gas-phase dissociative ionization e⁻ + AlMe(Me-amd) → AlMe + Me-amd⁺ (rearranged) + 2 e⁻, Me-amd: N,N'-dimethylacetamidinato / B2GP-PLYP-D3(BJ)//ωB97X-D3(BJ) (remark: not checked against measurements) / thermochemical threshold energy at 0 K: 11.60 eV
gaseous Sn(SiH3)4, name: tetrakis(silyl)tin / ωB97M-V//ωB97X-D3(BJ) / change in the cation's energy on relaxing from the neutral's geometry: -0.94 eV